* PaCo2Sn (Fm-3m): r2SCAN meta-GGA K_0 143 GPa
* calcium niobium oxide CaNb2O4 (Pbcn): r2SCAN meta-GGA K_0 160 GPa